Simulation summary

r2SCAN run on S-for-Ni substitution at the coincidence-site-lattice interface of NiAl(110) with O-terminated α-quartz SiO2(0001), one solute atom per 1.74 nm², matched at 15:8 surface cells, rotated by 30°, SiO2 strained by 2.9% and 0.8% (remark: this method missed its lab check; an idealized interface, with no sites tried inside the SiO2; the partner has distorted; the fracture surfaces are metastable; a lower, rearranged form isn't counted; the conductor would break within itself first; the bare oxygen-rich face may have a lower form) finished: Rice-Wang change in work of separation per solute atom, solute on the NiAl fracture surface (negative if embrittling) = -1.10 eV, ΔW_sep (solute on the NiAl fracture surface) = -0.10 J m⁻²
RPBE run on indium at the Σ7 (321)[-111] symmetric tilt grain boundary in fcc copper, one solute atom per 0.96 nm² (remark: only its sign in r2SCAN was checked against measurements) finished: Δ(2γ_int) per solute atom in the Rice-Wang model, solute at its most stable site on either fracture surface (negative = embrittling) = -0.44 eV
PBEsol run on selenium at the coincidence-lattice interface of copper (111) with the nitrogen-terminated (111) face of TiN, one solute atom per 0.66 nm², matched at 4:3 surface cells, rotated by 30°, TiN strained by -2.4% and -2.4% (remark: the same calculation in r2SCAN missed its lab check; an idealized interface, with no sites tried inside the TiN) finished: Rice-Wang change in work of separation per solute atom, solute on the TiN fracture surface (negative if embrittling) = -0.90 eV
PBEsol run on Si incorporated on an interfacial Al lattice site in a commensurate RuAl(110)/Ti(0001) heterostructure, one solute atom per 1.26 nm², matched at 10:18 surface cells, rotated by 5.3°, Ti strained by -2.2% and -4.2% (remark: the same calculation in r2SCAN missed its lab check; an idealized interface, with no sites tried inside the Ti; a lower structure may exist; a lower, rearranged form isn't counted; the conductor would break within itself first) finished: Rice-Wang change in work of separation per solute atom, solute on the RuAl fracture surface (negative if embrittling) = -0.04 eV